First-principles data

- Si(100)-(2×1), with one NH2 and one H on each dimer, and every NH2 on the same side of the row, reaction N-H* + GaMe3 → N-GaMe2* + CH4 (first ligand exchange), 1.18 nm² cell: transition-state theory on HSE06-D3(BJ)//r2SCAN+rVV10 (remark: r2SCAN+rVV10 missed its lab check on barriers) log10 of the rate of crossing the barrier in s⁻¹ (from the gas at 1 Torr, per free site, 100 °C) -3.6, log10 of the rate of crossing the barrier in s⁻¹ (from the gas at 1 Torr, per free site, 200 °C) -2.8, log10 of the rate of crossing the barrier in s⁻¹ (from the gas at 1 Torr, per free site, 300 °C) -2.3, log10 of the rate of crossing the barrier in s⁻¹ (from the gas at 1 Torr, per free site, 400 °C) -1.9, log10 of the rate constant of crossing the barrier in s⁻¹ (from the adsorbed state, 100 °C) -2.4, log10 of the rate constant of crossing the barrier in s⁻¹ (from the adsorbed state, 200 °C) 1.1
- a-InGaZnO (In:Ga:Zn = 1:1:4), O atom (neighbours Ga at 1.81 Å (which has 4 O), Zn at 1.86 Å (4 O), Zn at 2.03 Å (5 O)), defect-free, quenched sample 1, 1 eV broadening, energy scale calibrated to ZnO's measured peak: r2SCAN with a full core hole (remark: not checked against measurements; a learned potential made the glass) peak cross-section of the O K-edge absorption (1st of 4 peaks) 1.18 Mb, peak cross-section of the O K-edge absorption (2nd of 4 peaks) 0.72 Mb, peak cross-section of the O K-edge absorption (3rd of 4 peaks) 0.41 Mb, peak cross-section of the O K-edge absorption (4th of 4 peaks) 0.45 Mb